r2SCAN+rVV10 run on wz-AlN with a cation-site Lu concentration of 33.3%, (0001) growth plane, -3% biaxial strain, disorder represented by a single quasi-random Al₃₂Lu₁₆N₄₈ supercell (remark: not checked against measurements) finished: c-axis longitudinal speed of sound under open-circuit conditions = 6.99 km s⁻¹